DFT results

We ran r2SCAN meta-GGA on GaInCu14 [P4/mmm, No. 123] and found that its electrons per atom (filled shells, Cu 3d) is 9.8, its band centre from the Fermi level (filled shells, Cu 3d) is -3.16 eV, its electrons per atom (filled shells, In 5s) is 1.3, its band centre from the Fermi level (filled shells, In 5s) is -6.70 eV, its electrons per atom (filled shells, In 5p) is 2.8 and its band centre from the Fermi level (filled shells, In 5p) is -4.16 eV. When Sc2TiCo3 [Cmmm] is calculated with r2SCAN meta-GGA (remark: metallic, and in good metals electrons carry most of the heat), the bulk over shear modulus is 1.57, the longitudinal sound speed is 6.08 km/s, the transverse sound speed is 3.57 km/s, the mean sound speed is 3.96 km/s, the Debye temperature is 481 K and the minimum lattice thermal conductivity is 1.2 W/(m K). When C5H10N2O8Zn [P-1, No. 2] is calculated with r2SCAN+rVV10 shifted to the HSE06 gap, the onset of direct absorption at 1 per μm is 5.26 eV, the calculated onset above band gap is 0.24 eV, the onset of direct absorption at 10 per μm is 5.39 eV, the direct absorption at 589 nm is 0.00 per μm and the efficiency of an ideal solar cell 0.5 μm thick by direct absorption is 0.0 %. We ran r2SCAN shifted to the HSE06 gap + SOC on BeHg3Te4 [P-43m, No. 215] and found that its refractive index at long wavelengths is 3.29, its electronic permittivity is 10.8, its refractive index at 589 nm is 4.04, its onset of direct absorption at 1 per μm is 0.76 eV, its calculated onset above band gap is 0.08 eV and its onset of direct absorption at 10 per μm is 1.93 eV. We ran r2SCAN meta-GGA on SrIrPtGa2 [P4/nmm] and found that its mean Bader basin volume (Sr) is 17.4 Å³, its mean Bader basin volume (Ir) is 26.8 Å³, its mean Bader basin volume (Pt) is 23.5 Å³ and its mean Bader basin volume (Ga) is 14.4 Å³. We ran r2SCAN meta-GGA on In2Ni8Sb [C2/m, No. 12] and found that its volume is 13 Å³/atom. We ran r2SCAN shifted to the HSE06 gap on ThK2Te3O12 [Pnma, No. 62] and found that its refractive index at long wavelengths is 1.85, its electronic permittivity is 3.44, its refractive index at 589 nm is 1.89, its birefringence at long wavelengths is 0.045, its birefringence at 589 nm is 0.047 and its Abbe number is 32. We ran r2SCAN+rVV10 on Pb3Na2Te4 [C2/m, No. 12] and found that its electron density of states mass is 1.3 m_e, its effective density of conduction states at 300 K is 3.6e+19 per cm³, its distance to the next conduction band is 0.58 eV, its hole mass is 0.48 m_e, its hole density of states mass is 1.2 m_e and its effective density of valence states at 300 K is 3.3e+19 per cm³.